Simulation summary

## Ca6Ni2Ag in Immm
r2SCAN results
intraband plasma frequency: 2.44 eV
square root of the mean-square Fermi velocity: 3.11 ×10⁵ m/s
product of electrical resistivity ρ and carrier mean free path λ: 27.4 ×10⁻¹⁶ Ω m²
ωp,min: 2.42 eV
Drude plasma energy (maximum over directions): 2.45 eV
resistivity scaling figure of merit ρλ for the best axis: 26.6 ×10⁻¹⁶ Ω m²

## CaNiGe in P21/c
r2SCAN results
intraband plasma frequency: 2.54 eV
square root of the mean-square Fermi velocity: 4.13 ×10⁵ m/s
product of electrical resistivity ρ and carrier mean free path λ: 33.1 ×10⁻¹⁶ Ω m²
ωp,min: 1.98 eV
Drude plasma energy (maximum over directions): 2.92 eV
resistivity scaling figure of merit ρλ for the best axis: 27.2 ×10⁻¹⁶ Ω m²